Calculations on an inhibitor layer of trimethylamine (bound by NMe3 → C3H8N* + ½ H2) on Cu (111), bare (1.48 nm² slab cell, inhibitor loading 0.7 molecules/nm²) with r2SCAN+rVV10 (remark: this layer may not form) yield a mean surface-adsorbate C-Cu bond length of 2.18 Å, a mean surface-adsorbate N-Cu bond length of 2.07 Å, a mean Q_Bader of a molecule's largest adsorbed fragment of -0.23 e and an inhibitor-induced change in the dipole moment of the cell, relative to the uninhibited surface, positive if its positive end points away from the surface of 0.61 e Å.